Computed values

| formula | theory | result |
|---|---|---|
| GaAs/Al0.875Ga0.125As0.625Sb0.375 on GaAs(001) | HSE06+SOC | conduction band step from GaAs to Al$_{0.875}$Ga$_{0.125}$As$_{0.625}$Sb$_{0.375}$ 0.101 eV; valence band step from Al$_{0.875}$Ga$_{0.125}$As$_{0.625}$Sb$_{0.375}$ to GaAs -0.198 eV; calculated band gap of GaAs 1.30 eV; calculated band gap of Al$_{0.875}$Ga$_{0.125}$As$_{0.625}$Sb$_{0.375}$ 1.21 eV |
| Zr$_{9}$S$_{2}$(101) deposited on CaMg$_{2}$Sb$_{2}$(0001) | r²SCAN+rVV10 | shortest nearest-neighbor distance across the interface 2.57 Å; interfacial dipole 0.415 eV |
| SrTiN$_{2}$(001) deposited on Al$_{5}$C$_{3}$N(0001) | r²SCAN+rVV10 | work per unit area to separate the interface into two free surfaces 1.15 J m-2; shortest nearest-neighbor distance across the interface 2.01 Å; interfacial dipole -1.96 eV |
| K(110) on N-ended Ti3AlN(111) (antiperovskite structure) | r²SCAN+rVV10 | reversible work per unit area to separate the interface into two free surfaces 1.12 J m-2; work of adhesion (capped at twice the metal surface energy) 0.265 J m-2; Young–Dupré contact angle 0 deg; equilibrium interface separation d$_{eq}$ 2.22 Å |